DFT results

compound & symmetry & case & theory & remark & result & experimental value \\
\hline
CdZn2Te3 & P3m1 & (11-20) surface, 4.3 Å film & PBE0@PBE & - & EA 2.42 eV & - \\
GaIn$_{5}$N$_{6}$ & P3m1, trigonal & point defect O$_\text{N}$ (site 6 of 6), 16.7% O doping & MS2 & - & calculated energy gap between occupied and unoccupied states 0.000 eV & - \\
Bi$_{2}$Mg$_{2}$Ca & P$\bar{3}$m1, trigonal & - & WC & - & calculated band gap 0.52 eV & - \\
NbTa$_{2}$CN$_{2}$ & Amm2, orthorhombic & - & LAK & - & D(E) averaged from about 0.4 eV below to about 0.4 eV above E$_{F}$ 0.212 states/eV per atom & - \\
Al$_{2}$GaInO$_{6}$ & Cm, monoclinic & - & PBE & - & calculated largest eigenvalue gap in the neighborhood of the Fermi level 2.307 eV; calculated energy gap between occupied and unoccupied states 2.307 eV & - \\
WVSi$_{4}$ & Cmmm, orthorhombic & - & PBEsol & - & E$_{form}$ -0.49 eV per atom & - \\
TaMo & R-3m & neutral Mo vacancy (next to 6 Mo and 2 Ta), 32-atom cell & PBEsol & - & D(E) averaged from about 0.4 eV below to about 0.4 eV above E$_{F}$ 0.827 states/eV per atom & - \\
chromium disulfide (CrS$_{2}$) & I$\bar{4}$2d, tetragonal & - & PBE & - & D(E) averaged from about 0.2 eV below to about 0.2 eV above E$_{F}$ 0.479 states/eV per atom; spin polarisation near the Fermi level 63.36 %; largest local magnetic moment (spin contribution) 2.009 μ_B & - \\
silicon nitride (Si$_{3}$N$_{4}$) & - & (0001) slab, ca. 7 Å thick, outermost nitrogen exchanged for arsenic & HSE06@PBE & - & calculated direct band gap 2.006 eV & - \\
KNaMg2As2 & Pmm2 & under -1.5% of biaxial strain in the (100) plane & PBEsol & - & unit-cell parameter a 4.387 Å; cell parameter along the b axis 4.486 Å; c 7.353 Å & - \\
Si$_{5}$Ge$_{7}$N$_{16}$ & P1, triclinic & point defect O$_\text{N}$ (site 10 of 16), 1 out of 16 & r²SCAN & doubtful: it includes the strain energy of another functional's geometry & substitution energy -0.12 eV & - \\
open-framework silicon (Si24) & - & - & HSE06 & - & calculated band gap 1.03 eV & band gap 1.3 eV (open-framework Si24, quasidirect) \\
Ge$_{2}$SeTe & Cm, monoclinic & (010) surface plane, slab thickness = 8.1 Å & PBEsol & - & EA 4.15 eV & - \\
SeS & P2 & neutral Se vacancy (next to 2 S), 24-atom cell, Se-rich & LDA & doubtful: it includes the strain energy of another functional's geometry & ΔE$_{f}$ 1.14 eV & - \\
gamma′-Fe4C & Pm-3m & - & AM05 & - & D(E) averaged from about 0.4 eV below to about 0.4 eV above E$_{F}$ 0.974 states/eV per atom; spin polarisation near the Fermi level -49.39 %; largest local magnetic moment (spin contribution) 2.804 μ_B & - \\
rock-salt barium selenide & Fm$\bar{3}$m, cubic & (110) surface plane, slab thickness = 9.3 Å & PBEsol+D3 & - & E$_{vac}$ − E$_{VBM}$ 3.98 eV & BaSe (cubic, Fm-3m): ionisation energy 4.7 eV (298 K, photoelectric threshold) \\
Sb$_{4}$SeTe$_{5}$ & P2/m, monoclinic & - & MACE-MPA-0+D3(BJ) (machine-learned potential) & - & lowest optical phonon frequency at Γ (imaginary shown as negative) 51.26 cm⁻¹ & - \\
InAl$_{3}$Sb$_{3}$As & R3m, rhombohedral & - & MACE-MPA-0 (machine-learned potential) & - & E$_{form}$ -0.19 eV per atom & - \\
In$_{6}$TeS$_{5}$ & - & atomically thin sheet & PBE & - & calculated band gap 1.90 eV & - \\
B20 chromium monosilicide & - & - & PBEsol & - & E$_{form}$ -0.37 eV per atom & formation enthalpy -13.1 kcal/mol (298 K) \\
Al$_{2}$RhRu & P4/mmm, tetragonal & (110) surface plane, slab thickness = 10.6 Å & PBE & - & surface formation energy 2.14 J m-2 & - \\
TiPdSi2 & Pmn21 & (100) surface, 7.8 Å film & PET-OMAD-S (machine-learned potential) & - & surface formation energy 1.41 J m-2 & - \\
AlCuF$_{4}$ & Cmmm, orthorhombic & - & PBE & - & unit-cell parameter a 6.824 Å; cell parameter along the b axis 8.243 Å; c 2.860 Å; volumetric mass density 3.438 g/cm^3; average nearest-neighbour interatomic distance 1.881 Å; mean Al–neighbor distance (6 nearest neighbors) 1.844 Å & - \\
ruthenium aluminide (RuAl) & - & (110) slab, ~11 Å thick & r²SCAN & - & work function φ 4.76 eV & - \\